First-principles data

Task: estimate the r²SCAN+rVV10 on rev-vdW-DF2 geometries result for an ordered monolayer of the sulfonic acid C6H6O3S (R-SO3H → RSO3* + H*, R = phenyl, H* on a surface anion) on bare monoclinic HfO2(-111) (2.29 molecules per nm², 1 per cell) (remark: not checked against measurements).
Answer: energy change per molecule on reaction of the gas with the uncoated surface (negative if energy is released) -3.87 eV

Task: estimate the B2GP-PLYP-D3(BJ)//ωB97X-D3(BJ) result for the gas-phase dissociation Ni(CO)3(py) → Ni(CO)2(py) + CO (py: pyridine) (remark: not checked against measurements).
Answer: bond dissociation energy D_0 1.54 eV

Q: What does r²SCAN+rVV10 on rescaled PBEsol geometries give for an atomic N adsorbate on the (111)-oriented surface of Cu (space group Fm-3m, No. 225) (stepped (332) slab, no reconstruction, step type: B (close-packed, triangular microfacet), terrace width: 11.7 Å, coverage: 1 N per 7.6 Å of step, site: fcc hollow at step, Cu coordination: 2 edge + 1 terrace) (remark: not checked against measurements)?
A: The ΔE vs. lowest-energy terrace site is -0.26 eV.

Task: estimate the optB88-vdW//rev-vdW-DF2 result for the Al[CH3CH(CH2)CH3]2 adsorbate on the Al-terminated Al3Ta(110) slab (remark: the same calculation in rev-vdW-DF2 missed its lab check; some starts fell apart, so it may be short-lived).
Answer: formation energy relative to Al(s), CH4(g) and H2(g) 4.04 eV

Q: What does ωB97M-V with measured sublimation enthalpies give for the reaction Mo(N(CH3)2)4(g) + 3 (CH3)3CNH2(g) → Mo(s) + 3 CH3C(CH2)CH3(g) + HN(CH3)2(g) + 6 HCN(g) + 10 H2(g) (remark: this method missed its lab check)?
A: The reaction enthalpy at 298 K is 10.64 eV.

Task: estimate the r²SCAN result for the RhAl(110)/TaN(111)/RhAl(110) sandwich with CsCl-type RhAl and 7 atomic planes of Ta-terminated rock-salt TaN (lowest layer named first, shared in-plane supercell holding 8:12:8 surface cells, peak strain 2.9%, angle between close-packed rows across the lower interface 7°, across the upper 7°) (remark: this method missed its lab check; an idealized interface; a layer is distorted or partly rebuilt).
Answer: W_adh of the upper RhAl on TaN 3.74 J/m^2

Task: estimate the HSE06 ΔSCF on r²SCAN+rVV10 geometries result for a C atom (in C4H10Al; bonded to 2 H, C and Al; one of 2 alike) of reacted AlEt3 (split into C4H10AlCl (with Cl from the slab, with no bond to the surface) and C2H5 (on Si)) on Cl-terminated Si(100)-(2×1) (one Cl per dimer atom) (at a coverage of 0.85/nm²) (remark: its lab check passed, but had no case like this; other products may be lower).
Answer: BE(C 1s) relative to E_vac of the surface prior to adsorption (single-line experimental calibration) 288.43 eV

Task: estimate the RPBE//rev-vdW-DF2 result for the reaction Co(Me-amd)2* → Co(CH3NC(CH3)NCH2)(Me-amd)* + H* on Co/Si-terminated CoSi(100) precovered with 6.4 Cl per nm² (1.56 nm² cell, Me-amd: N,N'-dimethylacetamidinate).
Answer: transition-state energy relative to the gas-phase reactant 2.63 eV

Task: estimate the r²SCAN result for an In atom (neighbours O at 2.11, 2.14, 2.16, 2.17 and 2.30 Å; nearest metal Zn at 3.02 Å; 2.6 Å from the defect) at an O vacancy (charge +1; the missing O was bonded to 1 In and 3 Zn; nearest metals Zn at 1.9 Å, Zn at 2.0 Å, Zn at 2.4 Å, In at 2.6 Å and Zn at 3.1 Å) in In-Zn-O in the amorphous phase (In:Zn at. ratio 1:3) (remark: a learned potential made the glass; it may ionize in a larger cell; this form is never the stable one in HSE06).
Answer: s-projected atomic spin population (PAW sphere) 0.004 electrons, p-projected spin density integrated over the atomic PAW sphere 0.001 electrons and d-orbital spin population in the atom's PAW sphere 0.002 electrons

Task: estimate the r²SCAN result for half-Heusler MgNiBi (r2SCAN-relaxed structure).
Answer: ballistic conductance per unit area across the (001) plane 0.669 ×10¹⁵ S/m², ballistic conductance per unit area across the (110) plane 0.656 ×10¹⁵ S/m² and ballistic conductance per unit area across the (111) plane 0.683 ×10¹⁵ S/m²

Task: estimate the HSE result for defective WZ Al0.75Sc0.25N ([V_cation] = 4.17% of cation sites, [V_N] = 4.17% of N sites, mutually compensating) (σ = 0, single SQS configuration, Al34Sc12N46) (remark: the same calculation in r2SCAN+rVV10 missed its lab check).
Answer: in-plane optical dielectric constant (perpendicular to c) 4.56 and electronic contribution-only relative permittivity ε∞,33, 3 ∥ c 4.71

Task: estimate the DD-PBE0 + transition-state theory with r²SCAN prefactors result for oxygen vacancy in amorphous indium–gallium–zinc oxide (In:Ga:Zn atomic ratio 1:4:1) (174-atom supercell, sample 8) (remark: a learned potential made the glass; not checked against measurements).
Answer: activation energy for defect diffusion (charge +2, 100–400 °C) 1.38 eV and log10 of the diffusion pre-exponential factor D0 in cm²/s, charge state +2, 100 to 400 °C -1.1

Q: What does ωB97M-V//ωB97X-D3(BJ) give for the gas-phase dissociative electron attachment e⁻ + WCl4Br → WCl3Br⁻ + Cl (remark: not checked against measurements; far from the other functionals)?
A: The thermodynamic threshold energy at 0 K is 0.28 eV.

Q: What does transition-state theory on r²SCAN+rVV10 give for the reaction N-H* + MoO2Cl2 → N-MoO2Cl* + HCl at a full inhibitor layer of hexafluoroacetylacetone (enol) (bound by Hhfac + NH2* → C5HO2F6* + NH3; 1.7 per nm²) on a-Si3N4 with 4.3 NH2/nm² and 4.3 NH/nm² (lateral cell area 1.16 nm², under 10 Pa of gas) (remark: not checked against measurements; its edge-sharing tetrahedra may be unusually reactive; one patch of a glass that a learned potential made; the slab has a lower form; with estimated vibrations)?
A: The activation energy for reaction out of the adsorbed state from the Arrhenius equation at 400 °C is 0.82 eV, the log10 of the pre-exponential factor for the reaction from the adsorbed state in s⁻¹ at 400 °C is 11.4, the log10 of the first-order rate constant for reaction of the adsorbed species, in s⁻¹, at 400 °C is 5.2, the log10 of the backward rate constant (s⁻¹) at 400 °C is 10.4 and the log10 of the reactive uptake coefficient at 400 °C is -8.7.

Task: estimate the LAK on r²SCAN geometries result for an In atom (neighbours O at 2.11, 2.15, 2.17, 2.17, 2.21 and 2.34 Å; nearest metal Zn at 3.06 Å; 5.49 Å from the defect) at an O vacancy holding one H (charge 0; as H on metal; the missing O was bonded to 1 In and 3 Zn; nearest metals In at 1.6 Å, Zn at 2.2 Å, Zn at 2.3 Å, Zn at 3.0 Å and In at 3.2 Å) in a-InGaZnO4 (remark: a learned potential made the glass; it may ionize in a larger cell; this form is never the stable one in HSE06).
Answer: s-projected atomic spin population (PAW sphere) 0.006 electrons, p-projected spin density integrated over the atomic PAW sphere 0.003 electrons and d-orbital spin population in the atom's PAW sphere 0.001 electrons

Q: What does HSE06 on r²SCAN geometries give for an O atom (bonded to 4 In; 3.21 Å from the defect) at an O vacancy holding one H (charge -1; as H on metal; the missing O was bonded to 2 In and 2 Ga; nearest metals Ga at 2.0 Å, In at 2.2 Å, In at 2.4 Å, Ga at 2.5 Å and Ga at 3.3 Å) in amorphous In-Ga oxide (In:Ga = 3:1) (remark: such values missed their lab check; a learned potential made the glass; it may ionize in a larger cell; metals trap two of the electrons, and in HSE06 such forms are almost never as stable as charge +1; includes a lasting rearrangement of the glass)?
A: The ¹⁷O quadrupole coupling constant (C_Q) is 1.61 MHz.